amorphous HfO2 surface with an OH density of 6.7 nm⁻², inhibitor layer of butylsilane (bound by SiH3(nBu) + H* → SiC4H11* + H2), supercell area of 1.19 nm²
functional: optB88-vdW//r²SCAN+rVV10
remark: r2SCAN+rVV10 missed its lab check on layers' densities and losses; one patch of a glass that a learned potential made; this layer may not form
coverage at saturation, defined by site exhaustion or by further molecules gaining over 0.6 eV less than the first: 4.2 molecules per nm²

pristine Cu(100), inhibitor layer of butanethiol (bound by BuSH → C4H9S* + ½ H2), supercell area of 1.01 nm²
functional: RPBE//r²SCAN+rVV10
remark: r2SCAN+rVV10 missed its lab check on layers' densities and losses
coverage at saturation, defined by site exhaustion or by further molecules gaining over 1.3 eV less than the first: 4.9 molecules per nm²